Task: estimate the DFT (PBEsol) result for the band of the Hf-O stretch of OH bonded to Hf (one mode per cell) at the reacting site before the step O-H* + SiCl4 → O-SiCl3* + HCl on hydroxylated monoclinic HfO2(-111) slab carrying 2.3 bridging and 2.3 terminal OH groups per square nanometer (1.3 nm² cell) (remark: not checked against measurements; less sure, as it couples to atoms that were held; rough, from few k-points).
Answer: IR intensity per cell summed over both in-plane directions 26 km/mol

Q: What does DFT (PBEsol) give for the band of the wag of CH2 bonded to C and Zn (mixed with the rock of CH3 bonded to C; one mode per cell) at the reacting site after the step Hf-O-H* + ZnEt2 → Hf-O-ZnEt* + C2H6 (earlier: HfCl4 binds at O-H and loses Cl as HCl, then H2O replaces the grafted group's Cl with OH, releasing HCl (three times)) on α-cristobalite SiO2(101) with a single-silanol density of 4.9 nm⁻² (1.6 nm² cell) (remark: not checked against measurements; another conformer than in r2SCAN+rVV10; the product may have lower forms)?
A: The infrared intensity per cell for polarization perpendicular to the surface is 3.7 km/mol.

Q: What does r2SCAN+rVV10 give for the band of the O-H stretch of OH bonded to two Al (one mode per cell) at the reacting site after the step O-H* + Ru(EtCp)2 → O-Ru(EtCp)* + EtCpH on hydroxylated α-Al2O3(0001) surface with 15.3 bridging OH groups per nm² (1.4 nm² cell) (remark: not checked against measurements; the product may have lower forms)?
A: The infrared intensity per cell for polarization perpendicular to the surface is 6.3 km/mol.

Q: What does DFT (PBEsol) give for the band of the N-C stretch of CH2 bonded to C and N (mixed with the C-C stretch of CH3 bonded to C; the lower in wavenumber of 2 such; one mode per cell) at the reacting site after the step Ge-H* + Hf(NEtMe)4 → Ge-NEtMe* + HfH(NEtMe)3 on H-saturated Ge(100)-2×1 (two H per dimer, one on each Ge) (1.3 nm² cell) (remark: not checked against measurements; the product may have lower forms; rough, from few k-points)?
A: The IR intensity per cell summed over both in-plane directions is 36 km/mol.

Task: estimate the rev-vdW-DF2 result for the band of the antisymmetric deformation of CH3 bonded to N (the higher in wavenumber of 2 such; 2 modes per cell) at the reacting site after the step SiMe3(NMe2) → SiMe3* + NMe2* on clean (111) surface of rhodium (1.0 nm² cell) (remark: not checked against measurements; the product may have lower forms).
Answer: infrared intensity per cell for polarization perpendicular to the surface 1.5 km/mol

Task: estimate the DFT (PBEsol) result for the band of the rock of NH2 bonded to Si (the higher in wavenumber of 2 such; 3 modes per cell) at the reacting site after the step N-H* + HfI4 → N-HfI3* + HI on (0001)-oriented β-Si3N4 with 6.0 NH2 and 6.0 NH surface species per nm² (1.5 nm² cell) (remark: not checked against measurements; the product may have lower forms).
Answer: infrared intensity per cell for polarization perpendicular to the surface 9.7 km/mol

Q: What does rev-vdW-DF2 give for the band of the rock of CH3 bonded to N (mixed with the antisymmetric N-C stretch of CH3 bonded to N; the 3rd highest in wavenumber of 4 such; 6 modes per cell) at the reacting site after the step C-H* + Hf(NMe2)4 → C-Hf(NMe2)3* + HNMe2 on diamond (111) face with all top-layer carbon atoms singly terminated by hydrogen (0.9 nm² cell) (remark: not checked against measurements; the product may have lower forms)?
A: The infrared intensity per cell for polarization perpendicular to the surface is 1.1 km/mol.

Task: estimate the r2SCAN+rVV10 result for the band of the Si-H stretch of SiH bonded to two Cl and Si (one mode per cell) at the reacting site after the step SiH2Cl2(g) → SiHCl2* + H* (at the two atoms of one dimer (bare Si and bare Si)) on clean Si0.5Ge0.5(001) with the 2×1 reconstruction (2.5 nm² cell) (remark: not checked against measurements; the product may have lower forms).
Answer: infrared intensity per cell for polarization perpendicular to the surface 0.7 km/mol

Q: What does DFT (PBEsol) give for the band of the bend of OH bonded to Ga and In (the higher in wavenumber of 2 such; one mode per cell) at the reacting site before the step O-H* + O-MoO2Cl* → (O)2MoO2* + HCl (earlier: MoO2Cl2 binds at O-H and loses Cl as HCl) on OH-terminated amorphous InGaZnO4 (6.9 OH nm⁻²) (1.2 nm² cell) (remark: not checked against measurements; one small patch, and a learned potential made the glass)?
A: The infrared intensity per cell for polarization perpendicular to the surface is 0.2 km/mol.

Q: What does rev-vdW-DF2 give for the band of the Si-B stretch of BH2 bonded to Si (one mode per cell) at the reacting site after the step BH3(g) → BH2* + H* (at the two atoms of one dimer (bare Si and bare Si)) on Si(001)-2×1 surface without adsorbates (2.4 nm² cell) (remark: not checked against measurements; the product may have lower forms)?
A: The infrared intensity per cell for polarization perpendicular to the surface is 1.0 km/mol.

Task: estimate the DFT (PBEsol) result for the band of the torsion of OH bonded to Si (mixed with the motion of the slab's own bonds; 3 modes per cell) at the reacting site before the step O-H* + HfCl4 → O-HfCl3* + HCl on fully OH-covered Si-face 4H-SiC(0001) surface (one OH on each surface Si) (1.0 nm² cell) (remark: not checked against measurements; an idealized termination; less sure, as it couples to atoms that were held; rough, from few k-points).
Answer: IR intensity per cell summed over both in-plane directions 29 km/mol

Q: What does DFT (PBEsol) give for the band of the symmetric Ru-O stretch of O bonded to C and three Ru (mixed with the motion of the slab's own bonds; skeletal bend at Ru bonded to O and 9 Ru; one mode per cell) at the reacting site before the step OMe* → O* + CH3* (earlier: OMe is adsorbed alone) on bare Ru(0001) (1.0 nm² cell) (remark: not checked against measurements)?
A: The infrared intensity per cell for polarization perpendicular to the surface is 0.4 km/mol.